First-principles data

NaLi$_6$Pb$_8$Cl$_{24}$ [C2]; the Bethe-Salpeter equation (on r²SCAN's bands); binding energy of the lowest singlet exciton by the Bethe-Salpeter equation: 0.586 eV; height of the lowest singlet exciton above the lowest triplet: 56.6 meV
Ca$_2$HfO$_4$ [Pmc2$_1$]; r²SCAN; formation energy: -3.48 eV per atom
zinc orthoperiodate (100) [Pn-3]; r²SCAN; surface energy: 0.95 J/m²
Pb3O4 [P21/c], interstitial H; the study of a defect in DD-RSH-CAM (with r²SCAN+rVV10's lattice and size correction); interstitial hydrogen's donor level below the conduction-band bottom, by DD-RSH-CAM: 1.09 eV; defect's acceptor level by DD-RSH-CAM, above the valence-band top: 2.78 eV; defect's deepest level by DD-RSH-CAM, from the nearer band edge: 1.09 eV; formation energy of interstitial H⁺ at the valence-band top, from H2 gas, by DD-RSH-CAM: -2.50 eV
RbNaPbTiO$_4$ [R3]; r²SCAN; volume: 18.8 Å³ per atom
Cs$_2$BaZn$_4$Ga$_4$Sb$_8$O$_{32}$ [P-4]; r²SCAN; density: 6.13 g/cm³; energy above competing phases: 40 meV/atom; cohesive energy: 4.38 eV/atom
Y$_5$SiSe$_4$ [I4/m]; r²SCAN; shear modulus: 47 GPa; Young's modulus: 117 GPa
KBiTeS [P21/c]; r²SCAN+rVV10; volume: 32.1 Å³ per atom
Pb$_3$Sc$_4$O$_{12}$ [R3]; r²SCAN; net magnetic moment: 0.00 μB per atom
LaAgOS [P4/nmm]; r²SCAN+rVV10; formation energy: -2.25 eV per atom
NaAl3Si2F18 [P-3m1]; HSE; calculated band gap: 9.14 eV
Sc4Hf4C6Bi [P2/m], interstitial He; r²SCAN; binding energy of one added He atom: -0.42 eV; volume that one added He atom takes up: 2.2 Å³; change of the cell's net moment with one He atom added: 0.00 μB